Q: What does r²SCAN give for an ordered alloy with Mn on 1 of 16 Cu sites in Cu (Fm-3m) (neutral Cu15Mn cell of symmetry Im-3m, in tension along [110], other stresses relaxed)?
A: The bond length d of the most stretched Cu–Cu pair at a tensile strain of 0% is 2.524 Å, the bond length d of the most stretched Cu–Cu pair at a tensile strain of 1% is 2.552 Å, the bond length d of the most stretched Cu–Cu pair at a tensile strain of 2.5% is 2.595 Å, the bond length d of the most stretched Cu–Cu pair at a tensile strain of 5% is 2.670 Å, the bond length d of the most stretched Cu–Cu pair at a tensile strain of 6.2% is 2.708 Å and the bond length d of the most stretched Cu–Cu pair at a tensile strain of 6.9% is 2.728 Å.